Simulation summary

## single Ir adatom on a 1-ML pseudomorphic Ir film on Cu(111)
r2SCAN+rVV10 results
remark: not checked against measurements; the adatom is partly embedded, or the surface buckles under it; the added element's arrangement is assumed
lowest hopping diffusion barrier: 0.261 eV
E$_a$ for exchange with a surface atom: 0.696 eV

## one Cu adatom on the Rh(111) surface biaxially compressed by 1.5%
DFT (PBEsol) results
remark: not checked against measurements
lowest hopping diffusion barrier: 0.117 eV

## a single Mo adatom on two layers of pseudomorphic Cu on Ir(111)
DFT (PBEsol) results
remark: not checked against measurements; the adatom is metastable, as it's lower once it enters or rearranges the surface; functionals disagree on its spin; the added element's arrangement is assumed
lowest hopping diffusion barrier: 0.369 eV

## single W adatom atop a coherently strained Nb monolayer on W(110)
r2SCAN+rVV10 results
remark: not checked against measurements; functionals disagree on its spin; the added element's arrangement is assumed
lowest hopping diffusion barrier: 0.433 eV